Relaxed structures from a DFT study of the aqueous cleavage of the Si-O bond of SiH(GeH3)2-OH (a cluster model of SiGe) by F⁻; 3 further explicit waters

They can include metastable forms and fragments. Learned potentials proposed many of the starting structures.

The reactants' complex (1 F, 2 Ge, 14 H, 4 O and 1 Si atoms, charge -1, singlet), relaxed in B3LYP-D4 in a continuum of water:
22
pbc="F F F"
Ge 1.308 0.544 1.518
Si 0.671 1.284 -0.673
Ge -1.128 2.861 -0.503
O 0.321 0.012 -1.678
F -1.318 -1.672 -0.815
O 2.283 -2.072 -1.464
O -2.803 -0.533 1.006
O 0.47 -3.081 0.449
H 0.192 -0.294 2.176
H 1.581 1.759 2.433
H 2.589 -0.32 1.488
H 1.827 1.987 -1.293
H -1.716 3.213 -1.888
H -0.624 4.17 0.145
H -2.291 2.342 0.372
H -0.374 -0.66 -1.355
H 1.723 -1.303 -1.693
H 1.758 -2.509 -0.756
H -2.238 -0.96 0.307
H -2.606 0.413 0.93
H 0.628 -2.624 1.289
H -0.254 -2.556 0.007

The products' complex (1 F, 2 Ge, 14 H, 4 O and 1 Si atoms, charge -1, singlet), relaxed in B3LYP-D4 in a continuum of water:
22
pbc="F F F"
Ge 1.383 -0.182 -2.634
Si -0.534 -0.724 -1.318
Ge -2.299 0.887 -1.242
O 0.592 0.977 0.099
F -1.257 -1.943 -2.229
O 0.481 -0.762 3.278
O -0.975 1.116 2.325
O 2.358 -0.512 1.555
H 1.33 1.292 -3.089
H 2.691 -0.379 -1.839
H 1.464 -1.062 -3.903
H -0.281 -1.471 -0.066
H -3.103 0.787 0.073
H -3.285 0.645 -2.407
H -1.769 2.33 -1.361
H -0.022 1.139 0.861
H 1.324 0.463 0.527
H 0.046 -1.621 3.182
H 2.516 -1.372 1.139
H -0.441 0.322 2.731
H 1.612 -0.677 2.26
H -1.83 0.748 2.057

An intermediate (1 F, 2 Ge, 14 H, 4 O and 1 Si atoms, charge -1, singlet), relaxed in B3LYP-D4 in a continuum of water:
22
pbc="F F F"
Ge -0.235 -0.965 -2.734
Si 1.143 0.226 -0.995
Ge 1.021 -1.64 0.522
O -0.028 1.471 -0.993
F 2.074 1.184 0.228
O 0.994 1.401 2.703
O -2.514 0.661 -0.153
O -1.78 0.882 2.563
H 0.475 -2.204 -3.378
H -0.633 -0.114 -3.988
H -1.614 -1.563 -2.288
H 2.32 0.304 -1.909
H 1.345 -2.961 -0.223
H -0.421 -1.813 1.062
H 1.948 -1.598 1.766
H 0.199 2.208 -0.404
H 1.376 0.672 3.216
H 1.426 1.332 1.822
H -1.65 0.962 -0.524
H -2.601 -0.253 -0.467
H -0.812 1.045 2.551
H -2.034 0.763 1.621

An intermediate (1 F, 2 Ge, 14 H, 4 O and 1 Si atoms, charge -1, singlet), relaxed in B3LYP-D4 in a continuum of water:
22
pbc="F F F"
Ge -2.503 -0.648 1.851
Si -0.576 0.763 1.775
Ge 1.551 -0.245 1.339
O -0.937 0.603 -0.414
F -0.38 1.008 3.455
O -0.261 -1.636 -1.74
O 1.377 -0.207 -3.08
O 0.749 1.998 -1.967
H -2.32 -1.886 0.946
H -3.768 0.091 1.357
H -2.796 -1.157 3.282
H -0.75 2.188 1.419
H 1.388 -1.701 0.847
H 2.347 0.511 0.252
H 2.432 -0.292 2.611
H -0.768 -0.285 -0.839
H 0.247 -2.177 -1.118
H 0.45 -1.107 -2.288
H 2.296 -0.451 -2.895
H 1.07 1.119 -2.428
H 1.499 2.292 -1.429
H -0.348 1.219 -0.936
